With dielectric-dependent r2SCAN hybrid on r2SCAN geometries, we obtain for the perfect 60° dislocation in InP (F-43m) (Burgers vector 1/2⟨110⟩, line along ⟨110⟩, glide plane (111), core structure: glide set, with a 5/7 ring and a single period, dipole array with cores 20 Å apart) (remark: the same calculation in HSE06 missed its lab check) a topmost filled level over both cores, measured from the top of the bulk valence band, at a bulk gap of 1.5 eV of 0.24 eV and an energy of the lowest empty state with respect to the top of the bulk valence band, taken over both cores, at a bulk energy gap of 1.5 eV of 1.33 eV.
Calculations on the 90° Shockley partial in CdTe (F-43m) (Burgers vector 1/6⟨112⟩, line along ⟨110⟩, glide plane (111), core structure: glide set, unreconstructed, dipole array with cores 22 Å apart) with dielectric-dependent r2SCAN hybrid on r2SCAN geometries (remark: the same calculation in HSE06 missed its lab check; the cell has little or no gap, so it may not be converged) yield a topmost filled level over both cores, measured from the top of the bulk valence band, at a bulk gap of 1.82 eV of 1.15 eV and an energy of the lowest empty state with respect to the top of the bulk valence band, taken over both cores, at a bulk energy gap of 1.82 eV of 1.63 eV.